DFT results

Calculations on monoclinic Ti₄MoAl₅ (C2/m, monoclinic) with r²SCAN yield a formation energy per atom of -0.41 eV/atom.

With GGA-PBE, we obtain for tetragonal PtTl₂ (I4/mcm, tetragonal) a formation energy per atom of -0.05 eV/atom.

Experiment gives Fe2O3 (R-3c) a density of 5.24 g/cm³ (α, mineral). With r²SCAN+U, we obtain for alpha-Fe₂O₃ a mass density of 5.23 g/cc.

With GGA-PBE, we obtain for HfIrGa (P-62m) a mass density of 14.36 g/cc, an energy relative to competing phases of -130 meV atom⁻¹, a crystal binding energy relative to isolated atoms of 6.28 eV/atom and a DOS at E_F of 0.45 per eV per atom.